Calculated properties

GGA-PBE predicts that a neutral vacancy on the nitrogen sublattice (next to 4 Hf and 2 Ti) in HfTiN in Cmmm (24-atom cell, chemical potentials of the pure elements) has a formation energy of 4.12 eV.

GGA-PBEsol predicts that Zn5S2Se2Te in Imm2 (remark: doubtful) has a static relative permittivity of 10.3.